First-principles data

formula; symmetry; system; theory; remark; result
Rb2AgAuS2; P-6m2, #187; -; HSE; -; cell volume per atom 27 Å³/atom
Ba4O3; P-43m, #215; +2.4% equibiaxial strain in (111); LDA; -; cell volume per atom 30 Å³/atom
Ti2Ru3RhAl2; I-4m2, #119; -; r²SCAN; -; "a-axis length 4.270 Å; unit cell dimension c 12.13 Å; density ρ 8.348 g/cm^3; average nearest-neighbor distance 2.610 Å"
TeAsCl; P3m1, #156; -; PET-MAD-S 1.6+D3(BJ) (machine-learned potential); -; cell volume per atom 27 Å³/atom
TaNbCo10; C2/m, #12; -; r²SCAN; -; E_f 0.0 eV atom⁻¹
Sc2In2YN5; C2/m; -; GGA-PBEsol; without LO-TO splitting; highest-frequency Γ mode without LO–TO splitting 576 cm-1
MnVCo6Ga4; C2/m; -; PBEsol+SOC; -; total magnetic moment per atom 0.5 μ_B/atom
GaAlAsBi; R3m, #160; -; PET-OMat-S (machine-learned potential); -; "elastic stiffness c44 24.34 GPa; Poisson's ratio (Hill) 0.268; polycrystalline longitudinal sound velocity 3.801 km/s; polycrystalline shear wave velocity 2.141 km/s; Debye temperature Θ_D from the average sound velocity 232.3 K"
RbAg3Te2; P-3m1; +1.6% biaxial strain in the (0001) plane, other dimensions held; r²SCAN; -; calculated smallest direct gap 2.342 eV
LiMgIrSn; F-43m; -; GGA-PBEsol; -; ρ(300 K) 10 uOhm cm
YLu2TaO7; Cmcm, #63; -; HSE; doubtful; CBM effective mass 1.10 mₑ
MgCdGe2As4; I-4, #82; -; GGA-PBEsol; doubtful: the gap is so narrow that the bands may be inverted; hole conductivity effective mass (directional harmonic mean) 0.064 mₑ
CsKTa2O6; Fm-3m, #225; -; BLYP; doubtful: it includes the strain energy of another functional's geometry; E_mix (ref. KTaO3 and CsTaO3, both Pm-3m) 14.70 meV/atom
SnB2TiO6; R-3, #148; -1.6% equibiaxial strain in (11-20); HISS; -; calculated VBM–CBM gap 3.5 eV
Cs3RbTe2; P-4m2; -0.75% biaxial strain in the (001) plane; PET-OMat-S (machine-learned potential); -; cell volume per atom 59 Å³/atom
In3Al2N2Sb3; R3m, #160; -; MACE-MPA-0 (machine-learned potential); without LO-TO splitting; highest-frequency Γ mode without LO–TO splitting 687 cm-1